At the r2SCAN meta-GGA level, rhombohedral C(10-11) in R-3, no. 148 (7.1-Å-thick slab passivated with hydrogen) shows a conduction band minimum below the vacuum level of 0.68 eV.
According to RPBE, the (11-20) surface of In5NP2As2 in R3m (6.2 Å film) has a conduction band minimum below the vacuum level of 4.03 eV.
At the rVV10 level, a 2D sheet of monoclinic S3Ti in P2_1/m, no. 11 (layer number N = 1) shows a conduction band minimum below the vacuum level of 5.20 eV.
According to DFT-LDA, monoclinic ordered Hf0.5Zr0.5O2(010) in Pc, no. 7 (film thickness 10.1 Å) has a conduction band minimum below the vacuum level of 3.89 eV.
At the r2SCAN meta-GGA level, cubic NiP2(001) (film thickness 5.4 Å) shows a conduction band minimum below the vacuum level of 4.79 eV.
According to GGA-PBE, the (11-20) surface of GaAlO3 in R3c (4.9 Å film) has a conduction band minimum below the vacuum level of 4.88 eV.
At the GGA-PBE level, monoclinic HfO2(010) in P2_1/c, no. 14 (film thickness 10.3 Å) shows a conduction band minimum below the vacuum level of 1.66 eV. Measurements on HfO2 (phase not stated) find an electron affinity of 2.7 eV.
According to HSE06@PBE, trigonal F6GeK2(10-10) (film thickness 9.7 Å) has a conduction band minimum below the vacuum level of 0.92 eV.
According to GGA-PBE, trigonal ordered In0.5Al0.5As0.5Sb0.5(11-20) in P3m1, no. 156 (film thickness 6.4 Å) has a conduction band minimum below the vacuum level of 4.36 eV.
According to DFT-LDA, monoclinic Ba2MnO3(001) in C2/c, no. 15 (film thickness 19.0 Å) (remark: not the ground state) has a conduction band minimum below the vacuum level of 1.39 eV.
At the r2SCAN meta-GGA level, monoclinic CdP4(010) in P2_1/c, no. 14 (film thickness 10.2 Å) (remark: doubtful: the cells may differ in a second way, such as a distortion that only some of them made, so their differences needn't come from the stated change) shows a conduction band minimum below the vacuum level of 4.19 eV.
According to PBEsol+D3(BJ), a sheet of H4MgCdO4 in C2/m (1 layer) has a conduction band minimum below the vacuum level of 1.27 eV.
According to LAK, the (11-20) surface of Al2AsBi in P3m1 (12.8 Å film) has a conduction band minimum below the vacuum level of 3.52 eV.
According to PBE+D3(BJ), zinc-blende AlAs(110) in F-43m, no. 216 (film thickness 4.0 Å) has a conduction band minimum below the vacuum level of 3.76 eV. When AlAs (F-43m) is measured, the electron affinity is 3.5 eV (approximate value).
At the HSE06@PBE level, monoclinic ordered Cd0.25Hg0.25Zn0.5S(010) in Cm, no. 8 (film thickness 3.9 Å) shows a conduction band minimum below the vacuum level of 3.45 eV.
At the HSE06@PBE level, zinc-blende BN(110) (film thickness 9.0 Å) shows a conduction band minimum below the vacuum level of 3.81 eV. Experiment gives BN (cubic, F-43m) an electron affinity of -0.3 eV.